We ran MVS on tetragonal As$_{5}$B$_{4}$Sc (I$\bar{4}$) and found that its CBM effective mass is 0.62 m_e. When cubic intermetallic NaBaHgBi (F$\bar{4}$3m) (+0.5% biaxial strain parallel to (111)) is calculated with DFT (PBEsol), the CBM effective mass is 0.15 m_e. When trigonal lanthanum lutetium oxide (LaLuO$_{3}$) (P3m1) (under uniaxial strain of -1.5% in the [11$\bar{2}$0] direction) is calculated with AM05 (remark: doubtful), the CBM effective mass is 1.50 m_e. We ran HSE06+D3 on rhombohedral At$_{2}$ClLa (R3m) (+1% biaxial strain parallel to (0001)) and found that its CBM effective mass is 0.72 m_e. When tetragonal yttrium scandium tantalum oxide (YScTa$_{2}$O$_{8}$) (I$\bar{4}$) is calculated with DFT (PBEsol), the CBM effective mass is 3.11 m_e. When rhombohedral yttrium scandium indium nitride (YScIn$_{2}$N$_{4}$) (R3m) (+2% biaxial strain parallel to (0001)) is calculated with DFT (r2SCAN), the CBM effective mass is 0.24 m_e. When tetragonal Ga$_{2}$S$_{2}$Te (I4$_{1}$md) (-1% biaxial strain parallel to (110)) is calculated with EV93 (remark: doubtful), the CBM effective mass is 0.50 m_e. We ran rSCAN on tetragonal zirconium oxide (applied [100]–[001] shear of +2.25%) and found that its CBM effective mass is 0.83 m_e. We ran DFT (LDA) on hexagonal magnesium cadmium zinc selenide (MgCdZnSe$_{3}$) (P6$_{3}$mc) (pressurized to 6 GPa) and found that its CBM effective mass is 0.12 m_e. When rhombohedral silver aluminum disulfide (AgAlS$_{2}$) (R$\bar{3}$m) is calculated with DFT (r2SCAN) (remark: doubtful), the CBM effective mass is 0.42 m_e. When W2Mo2SSe7 (P3m1) (+1% biaxial strain in the (0001) plane) is calculated with rev-vdW-DF2, the CBM effective mass is 0.70 m_e. We ran DFT (PBEsol) on RuFeP4 (P2/m) (+1% biaxial strain in the (001) plane) (remark: doubtful: the gap is so narrow that the bands may be inverted) and found that its CBM effective mass is 1.22 m_e. When CSe2 (Pbcn) is calculated with HSE06+D3 (remark: doubtful), the CBM effective mass is 1.24 m_e. When monoclinic ordered Mg$_{0.4}$Cd$_{0.4}$Hg$_{0.2}$Te (Cm) (-2% biaxial strain parallel to (001)) is calculated with DFT (PBEsol), the CBM effective mass is 0.09 m_e. When triclinic C$_{7}$H$_{3}$ClN$_{2}$O$_{2}$ (P$\bar{1}$) (pressurized to 1.5 GPa) is calculated with rVV10 (remark: doubtful), the CBM effective mass is 6.93 m_e. We ran PBEsol+D3(BJ) on triclinic C$_{3}$H$_{6}$N$_{10}$O$_{3}$ (P1) (pressurized to 4 GPa) (remark: doubtful) and found that its CBM effective mass is 4.75 m_e. We ran SCAN on cubic YDS (Y$_{2}$Si$_{2}$O$_{7}$) (Fd$\bar{3}$m) (+1% strain along the [110] axis, no transverse cell relaxation) (remark: doubtful) and found that its CBM effective mass is 1.34 m_e. When triclinic As$_{2}$CdCoMgO$_{8}$ (P1) is calculated with DFT (PBEsol) (remark: doubtful), the CBM effective mass is 7.35 m_e. When tetragonal barium aluminum zirconium oxide (BaAl$_{2}$ZrO$_{6}$) (P4/mmm) is calculated with LAK, the CBM effective mass is 0.70 m_e. When orthorhombic Rb$_{2}$Sb$_{2}$Si (Ibam) is calculated with DFT (r2SCAN), the CBM effective mass is 0.96 m_e. When Rb2BaCd2S4 (C2/m) (on the lattice of Cs2BaCd2S4) is calculated with DFT (r2SCAN), the CBM effective mass is 0.31 m_e. We ran rVV10 on triclinic C$_{4}$H$_{4}$AlI$_{3}$N$_{2}$ (P$\bar{1}$) (remark: doubtful) and found that its CBM effective mass is 4.07 m_e. When monoclinic lanthanum iron aluminum oxide (La$_{2}$FeAlO$_{6}$) (C2/m) (+3% biaxial strain parallel to (001)) is calculated with DFT (PBEsol) (remark: doubtful), the CBM effective mass is 2.27 m_e. We ran TASK on ZrMo2O8 (C2/m) (-0.8% uniaxial strain along [001]) and found that its CBM effective mass is 1.04 m_e.